| Compound | Case | Functional | Remark | Result |
|---|---|---|---|---|
| Cu(111) (clean surface) | reaction [C4H10Si]H* + Ru(EtCp)2 → [C4H10Si]Ru(EtCp)* + EtCpH (Ru(EtCp)2 = bis(ethylcyclopentadienyl)ruthenium) at a full inhibitor layer of butylsilane (bound by SiH3(nBu) → SiC4H11* + ½ H2; 6.1 per nm²), 1.48 nm² surface unit cell, gas-phase pressure of 10 Pa | transition-state theory on r2SCAN+rVV10 | not checked against measurements; from a constrained structure, not a true saddle; the final products' energy is unknown; with estimated vibrations | log10 of the net rate per site in s⁻¹ at 150 °C, ignoring competing reactions -115.2; log10 of the net rate per site in s⁻¹ at 250 °C, ignoring competing reactions -93.3; log10 of the net rate per site in s⁻¹ at 350 °C, ignoring competing reactions -78.4 |
| W(110) (clean surface) | reaction Hf(NMe2)4 → Hf(NMe2)3* + NMe2* (Hf(NMe2)4 = tetrakis(dimethylamido)hafnium) at a full inhibitor layer of (3-aminopropyl)triethoxysilane (bound by APTES → SiC7H18NO2* + C2H5O*; 1.3 per nm²), 1.48 nm² surface unit cell, gas-phase pressure of 10 Pa | transition-state theory on r2SCAN+rVV10 | not checked against measurements; a product has no bond to the surface, and might desorb; an unconfirmed saddle; the product can fall back, so it assumes a further step that takes 1 s; the reference layer relaxed to a lower form; with estimated vibrations | log10 of the net rate per site in s⁻¹ at 150 °C, ignoring competing reactions -31.9; log10 of the net rate per site in s⁻¹ at 250 °C, ignoring competing reactions -27.2; log10 of the net rate per site in s⁻¹ at 350 °C, ignoring competing reactions -24.7 |
| amorphous InGaZnO4 with 6.9 OH per nm² | reaction [C6H6N]* + Ru(tmm)(CO)3 → [C6H6N]Ru(tmm)(CO)2* + CO (Ru(tmm)(CO)3 = tricarbonyl(trimethylenemethane)ruthenium) at a full inhibitor layer of aniline (bound by aniline + OH* → C6H6N* + H2O; 4.3 per nm²), 1.16 nm² cell, gas at 10 Pa | transition-state theory on HSE06-D3(BJ)//r2SCAN+rVV10 | not checked against measurements; from a constrained structure, not a true saddle; one patch of a glass that a learned potential made; the final products' energy is unknown; the slab has a lower form; with estimated vibrations | log10 of the net rate per site in s⁻¹ at 150 °C, ignoring competing reactions -46.2; log10 of the net rate per site in s⁻¹ at 250 °C, ignoring competing reactions -37.6; log10 of the net rate per site in s⁻¹ at 350 °C, ignoring competing reactions -31.6 |
| a-HfO₂ (F coverage: 6.7 nm⁻²) | reaction [C4H9S]* + MoCl5 → Cl* + [C4H9S]MoCl4 at a full inhibitor layer of butanethiol (bound by BuSH + F* → C4H9S* + HF; 4.2 per nm²), less one molecule per cell,, 1.19 nm² surface unit cell, gas-phase pressure of 10 Pa | transition-state theory on rev-vdW-DF2//r2SCAN+rVV10 | not checked against measurements; from a constrained structure, not a true saddle; one patch of a glass that a learned potential made; the slab has a lower form; the top may be a constrained point on the way into the layer; with estimated vibrations | log10 of the net rate per site in s⁻¹ at 250 °C, ignoring competing reactions 1.4; log10 of the net rate per site in s⁻¹ at 400 °C, ignoring competing reactions 0.8; log10 of the net rate per site in s⁻¹ at 550 °C, ignoring competing reactions 0.4 |
| bare (100) face of TiN | reaction MoCl5 → MoCl4* + Cl* at a full inhibitor layer of diethyl disulfide (bound by Et2S2 → 2 C2H5S*; 2.8 per nm²), 1.78 nm² surface unit cell, gas-phase pressure of 10 Pa | transition-state theory on rev-vdW-DF2//r2SCAN+rVV10 | not checked against measurements; from a constrained structure, not a true saddle; its electronic state is in doubt; other bonds change too; the adsorbed precursor is ionized, so this holds only at about one per cell; the product can fall back, so it assumes a further step that takes 1 s; the top may be a constrained point on the way into the layer; with estimated vibrations | log10 of the net rate per site in s⁻¹ at 250 °C, ignoring competing reactions -2.7; log10 of the net rate per site in s⁻¹ at 400 °C, ignoring competing reactions -5.5; log10 of the net rate per site in s⁻¹ at 550 °C, ignoring competing reactions -7.2 |
| Ru(0001) (clean surface) | reaction C6H9* + H2O → BuCCH + OH* at a full inhibitor layer of 1-hexyne (bound by BuCCH → C6H9* + ½ H2; 6.3 per nm²), 1.57 nm² surface unit cell, gas-phase pressure of 10 Pa | transition-state theory on optB88-vdW//r2SCAN+rVV10 | r2SCAN+rVV10 missed its lab check on layers' densities and losses; a higher saddle may lie on the way; a lower path may exist; other bonds change too; the loss may only thin the layer | log10 of the net rate per site in s⁻¹ at 150 °C, ignoring competing reactions -16.6; log10 of the net rate per site in s⁻¹ at 250 °C, ignoring competing reactions -11.7; log10 of the net rate per site in s⁻¹ at 350 °C, ignoring competing reactions -8.7; log10 of the net rate per site in s⁻¹ at 450 °C, ignoring competing reactions -7.2 |
| bare Co(0001) | reaction Ru(EtCp)(dmpd) → Ru(EtCp)* + dmpd* (Ru(EtCp)(dmpd) = (2,4-dimethylpentadienyl)(ethylcyclopentadienyl)ruthenium), 0.84 nm² cell, gas at 10 Pa | transition-state theory on optB88-vdW//r2SCAN+rVV10 | r2SCAN+rVV10 missed its lab check on sticking probabilities; a lower, reacted state exists; crowded by its periodic images; the product can fall back, so it assumes a further step that takes 1 s; with estimated vibrations | log10 of the net rate per site in s⁻¹ at 150 °C, ignoring competing reactions 4.2; log10 of the net rate per site in s⁻¹ at 250 °C, ignoring competing reactions 4.0; log10 of the net rate per site in s⁻¹ at 350 °C, ignoring competing reactions 2.6; log10 of the net rate per site in s⁻¹ at 450 °C, ignoring competing reactions 0.2 |
| amorphous SiO₂ with 4.1 OH/nm² | reaction O-[C10H23Si]* + HfCl4 → O-HfCl3* + [C10H23Si]Cl at a full inhibitor layer of (dimethylamino)dimethyl(octyl)silane (bound by SiMe2(nOct)(NMe2) + H* → SiC10H23* + C2H7N; 2.8 per nm²), less one molecule per cell,, 1.45 nm² surface unit cell, gas-phase pressure of 10 Pa | transition-state theory on ωB97M-V//r2SCAN+rVV10 | not checked against measurements; an unconfirmed saddle; one patch of a glass that a learned potential made; the reference layer relaxed to a lower form; the separated products may be too high; the slab has a lower form; with estimated vibrations | log10 of the net rate per site in s⁻¹ at 150 °C, ignoring competing reactions -11.9; log10 of the net rate per site in s⁻¹ at 250 °C, ignoring competing reactions -9.7; log10 of the net rate per site in s⁻¹ at 350 °C, ignoring competing reactions -8.2 |